Computed values

EuB₂O₃F₂ (space group P321, trigonal) | the free ion's multiplets | effective magnetic moment of the free f ion at 300 K 7.9 Bohr magnetons
Tm5Al2Si (space group Fmmm) | the free ion's multiplets | effective magnetic moment of the free f ion at 300 K 7.6 Bohr magnetons
CeNiGe (cerium nickel germanide) (space group P6₃/mmc, hexagonal) | the free ion's multiplets | effective magnetic moment of the free f ion at 300 K 2.6 Bohr magnetons
LaYbSb (lanthanum ytterbium antimonide) (space group I4/mmm, tetragonal) | the free ion's multiplets | effective magnetic moment of the free f ion at 300 K 0.00 Bohr magnetons
Sm₇Hg₆Si₂ (samarium mercury silicide) (space group P2/m, monoclinic) | the free ion's multiplets | effective magnetic moment of the free f ion at 300 K 1.6 Bohr magnetons
YbBiO₄ (ytterbium bismuth oxide) (space group I4₁/a, tetragonal) | the free ion's multiplets | effective magnetic moment of the free f ion at 300 K 4.5 Bohr magnetons
KYbO2 (space group R-3m) | the free ion's multiplets | effective magnetic moment of the free f ion at 300 K 4.5 Bohr magnetons
EuGeTaO₆ (space group P312, trigonal) | the free ion's multiplets | effective magnetic moment of the free f ion at 300 K 3.1 Bohr magnetons
xenotime ytterbium(III) phosphate | the free ion's multiplets | effective magnetic moment of the free f ion at 300 K 4.5 Bohr magnetons
intermetallic SmCd₂Ga₂ (space group I4/mmm, tetragonal) | the free ion's multiplets | effective magnetic moment of the free f ion at 300 K 1.6 Bohr magnetons
intermetallic LiGdBi (space group Pnma, orthorhombic) | the free ion's multiplets | effective magnetic moment of the free f ion at 300 K 7.9 Bohr magnetons
YbBi2O4I (space group P4/mmm) | the free ion's multiplets | effective magnetic moment of the free f ion at 300 K 4.5 Bohr magnetons